Task: estimate the DFT-r2SCAN result for trigonal SnInAg3AuNi6 (P3m1, #156).
Answer: elastic stiffness c33 206.9 GPa, elastic stiffness c44 33.74 GPa, ΔH_mix relative to Ni6AuAg3In2 (P3m1) and Ni6AuAg3Sn2 (P3m1) -4.156 meV atom⁻¹, Poisson's ratio (Voigt–Reuss–Hill average) 0.343, vL (polycrystal) 4.314 km s⁻¹ and speed of sound (shear waves, polycrystal) 2.108 km s⁻¹

Task: estimate the DFT-HSE06 result for the (0 1 0) face of monoclinic SnPbCa2O6 (P21/c, #14) (t_film = 8.7 Å).
Answer: surface energy γ 1.18 J m-2

Q: What does rev-vdW-DF2 give for a neutral native nitrogen interstitial (N(i)) in triclinic V2Zr3HfN6 (P-1, #2) (supercell size: 24 atoms)?
A: The density of electronic states g(E) within roughly 0.4 eV on either side of the Fermi level is 0.348 states/eV per atom.

Task: estimate the mBEEF result for a neutral rubidium vacancy (V(Rb)) in tetragonal NaRbO (P4/nmm, #129) (24-atom cell, chemical potentials of the pure elements) (remark: doubtful: it includes the strain energy of another functional's geometry).
Answer: formation enthalpy 1.51 eV

Q: What does AM05 give for a neutral silver vacancy (V(Ag)) in rhombohedral InAg2AuSc4 (R-3m, #166) (32-atom cell, chemical potentials of the pure elements) (remark: doubtful: it includes the strain energy of another functional's geometry)?
A: The formation enthalpy is 1.62 eV.

Q: What does DFT-PBEsol give for Mo substituting for W (next to 8 W) in V3W5 (Im-3m) (1 in 20)?
A: The density of electronic states g(E) within roughly 0.4 eV on either side of the Fermi level is 0.620 states/eV per atom.

Q: What does AM05 give for Mg3In2SnO8 (Cm)?
A: The computed largest spacing between adjacent energy levels near the Fermi level is 1.574 eV and the computed energy gap between occupied and unoccupied states is 1.574 eV.

Q: What does DFT-r2SCAN give for tetragonal WNb2Si2 (P4/mbm, #127)?
A: The bulk modulus B0 is 226 GPa.